Calculated properties

| crystal | case | method | remark | log10 of the desorption rate constant in s⁻¹ (200 °C) | log10 of the desorption rate constant in s⁻¹ (300 °C) | log10 of the desorption rate constant in s⁻¹ (400 °C) |
|---|---|---|---|---|---|---|
| I2 adsorbed on Si-terminated IrSi(011) (axes b < a < c) | - | detailed balance with unit sticking on optB88-vdW//rev-vdW-DF2 | the same calculation in rev-vdW-DF2 missed its lab check on binding energies; some starts fell apart, so it may be short-lived | 4.4 | 6.2 | 7.5 |
| IrF5 adsorbed on Ir(111) | - | detailed balance with unit sticking on RPBE//rev-vdW-DF2 | the same calculation in rev-vdW-DF2 missed its lab check on binding energies | -3.7 | 0.1 | 2.8 |
| SiH3Cl adsorbed on Si-terminated TiSi(210) (axes b < c < a) | - | detailed balance with unit sticking on rev-vdW-DF2 | this method missed its lab check on binding energies | 2.0 | 4.6 | 6.4 |
| AlH2(EtCp) adsorbed on Al/Co-terminated CoAl(110) | - | detailed balance with unit sticking on rev-vdW-DF2 | this method missed its lab check on binding energies; some starts fell apart, so it may be short-lived | -22.0 | -14.7 | -9.6 |
| SiH3OC(CH3)(CHC(CH3)(O)) adsorbed on Ru/Si-terminated CsCl-type RuSi(110) | - | detailed balance with unit sticking on rev-vdW-DF2 | this method missed its lab check on binding energies; a lower, chelated state may have been missed | -3.2 | 0.9 | 3.8 |
| RuF5(ads) on Ru(0001) | - | detailed balance with unit sticking on optB88-vdW//rev-vdW-DF2 | the same calculation in rev-vdW-DF2 missed its lab check on binding energies | -29.1 | -20.9 | -15.2 |
| atomic I adsorbed on Si-terminated MnP-type RhSi(011) (axes b < a < c) | - | detailed balance with unit sticking on RPBE//rev-vdW-DF2 | the same calculation in rev-vdW-DF2 missed its lab check on binding energies | -6.0 | -2.5 | -0.1 |
| CH2NH adsorbed on Al/Ir-terminated IrAl(110) | - | detailed balance with unit sticking on r²SCAN+rVV10//rev-vdW-DF2 | the same calculation in rev-vdW-DF2 missed its lab check on binding energies | -1.1 | 2.3 | 4.6 |
| SiH4 adsorbed on Si-terminated Mo5Si3(110) | - | detailed balance with unit sticking on r²SCAN+rVV10//rev-vdW-DF2 | the same calculation in rev-vdW-DF2 missed its lab check on binding energies; some starts fell apart, so it may be short-lived | 2.8 | 5.1 | 6.6 |
| CH2CCH2(ads) on Mo(111) | - | detailed balance with unit sticking on RPBE//rev-vdW-DF2 | the same calculation in rev-vdW-DF2 missed its lab check on binding energies | -0.5 | 2.6 | 4.8 |
| Al(hfac)(CH3)2 adsorbed on Cu(111) | hfac: hexafluoroacetylacetonate | detailed balance with unit sticking on rev-vdW-DF2 | this method missed its lab check on binding energies | 11.8 | 12.7 | 13.4 |
| CH3CHNCH3 adsorbed on Al-terminated RuAl(100) | - | detailed balance with unit sticking on optB88-vdW//rev-vdW-DF2 | the same calculation in rev-vdW-DF2 missed its lab check on binding energies | 2.2 | 5.0 | 6.9 |
| CH3N(CH3)CH2CHCH2 adsorbed on Al-terminated θ-CuAl2(001) | - | detailed balance with unit sticking on rev-vdW-DF2 | this method missed its lab check on binding energies | -0.4 | 3.0 | 5.4 |
| SiCl(CH3)3 adsorbed on Ni(111) | - | detailed balance with unit sticking on r²SCAN+rVV10//rev-vdW-DF2 | the same calculation in rev-vdW-DF2 missed its lab check on binding energies | 9.0 | 10.1 | 10.9 |
| CH3CH(CH3)OH adsorbed on Al-terminated Al3Ti(110) | - | detailed balance with unit sticking on optB88-vdW//rev-vdW-DF2 | the same calculation in rev-vdW-DF2 missed its lab check on binding energies | 7.7 | 9.2 | 10.2 |
| O2 on Co/Si-terminated CoSi2(110) | - | detailed balance with unit sticking on rev-vdW-DF2 | this method missed its lab check on binding energies | -15.9 | -10.3 | -6.4 |
| MoCl5 on Mo/N-terminated β-Mo2N(001) | - | detailed balance with unit sticking on RPBE//rev-vdW-DF2 | the same calculation in rev-vdW-DF2 missed its lab check on binding energies | -30.2 | -21.6 | -15.6 |
| C2H2 on Hf/N-terminated HfN(100) | - | detailed balance with unit sticking on rev-vdW-DF2 | this method missed its lab check on binding energies; the program warned about an electronic state | -2.4 | 0.9 | 3.1 |
| SiO(ads) on Rh(111) | - | detailed balance with unit sticking on r²SCAN+rVV10//rev-vdW-DF2 | the same calculation in rev-vdW-DF2 missed its lab check on binding energies; the slab's lower magnetic state isn't used | -19.5 | -13.4 | -9.1 |
| cyclo[CH(SiI3)CHCHCHCH] adsorbed on Si-terminated hexagonal MoSi2(10-11) | - | detailed balance with unit sticking on optB88-vdW//rev-vdW-DF2 | the same calculation in rev-vdW-DF2 missed its lab check on binding energies | 2.3 | 5.3 | 7.4 |
| SiO on Al/Ni-terminated NiAl(110) | - | detailed balance with unit sticking on RPBE//rev-vdW-DF2 | the same calculation in rev-vdW-DF2 missed its lab check on binding energies | -0.6 | 2.3 | 4.3 |
| cyclo[CH(SiH3)CHCHCHCH] adsorbed on Si/Ti-terminated C54-TiSi2(131) (axes a < b < c) | - | detailed balance with unit sticking on r²SCAN+rVV10//rev-vdW-DF2 | the same calculation in rev-vdW-DF2 missed its lab check on binding energies | -7.1 | -2.5 | 0.8 |
| SiF4 adsorbed on Si-terminated ZrSi2(021) (axes c < a < b) | - | detailed balance with unit sticking on rev-vdW-DF2 | this method missed its lab check on binding energies | 13.1 | 13.3 | 13.4 |
| fluorine adatom on the (110) surface of tungsten | - | detailed balance with unit sticking on RPBE//rev-vdW-DF2 | the same calculation in rev-vdW-DF2 missed its lab check on binding energies | -33.3 | -25.0 | -19.1 |